Computed values

| Formula | Symmetry | Case | Theory | Remark | Result |
|---|---|---|---|---|---|
| Nb₄B₂SnAs | #187 | Ta-on-Nb substitution (TaNb) (site 1 of 2), 1 out of 16 | r2SCAN+SOC | - | density of states within about 0.4 eV of the Fermi level 0.338 states/eV per atom |
| Y8Ge3PS4 | R-3m | - | LDA | - | density of states within about 0.4 eV of the Fermi level 0.229 states/eV per atom |
| PdZn3 | C2/m | - | HISS | - | density of states within about 0.4 eV of the Fermi level 0.225 states/eV per atom |
| Pt₃SnS₈ | - | neutral Pt antisite on the S site (PtS) (site 1 of 4) in a sheet, supercell of 36 atoms | HSE03+SOC | - | calculated widest gap near the Fermi level 2.048 eV; calculated gap between filled and empty levels 2.048 eV |
| Cu₄Co₃ | #166 | - | PBEsol | - | formation energy 0.13 eV per atom |
| ScGa2Al3N6 | P3m1 | neutral Ga-on-Al antisite (site 1 of 3), 36-atom cell, from the pure elements | r2SCAN | - | formation energy 1.90 eV |
| Pt₃HfSe₈ | #164 | neutral Se monovacancy (VSe) (site 4 of 4), supercell of 36 atoms | r2SCAN+D3(BJ) | - | mean outward shift of the defect site's first shell of neighbours 0.000 Å; largest shift of a host atom 0.124 Å |
| (100) Cu₃Au surface | #139 | t_film = 3.7 Å | PBEsol | - | surface energy 1.64 J/m² |
| WSTe | - | In-on-W substitution (InW) (6-fold site) in a sheet, 1 out of 12 | MACE-MPA-0 (machine-learned potential) | - | substitution energy 1.36 eV |
| Al₂Se₅ | #12 | 2D sheet, 4-layer-thick film | N12-SX | - | electron affinity 3.49 eV |
| Sc2IrCo | Fm-3m | neutral Co-on-Ir antisite, 32-atom cell, from the pure elements | vdW-DF-C09 | doubtful: it includes the strain energy of another functional's geometry | formation energy 1.65 eV |
| (100) PtRhW surface | #44 | t_film = 5.5 Å | r2SCAN+SOC | - | calculated band gap 0.00 eV |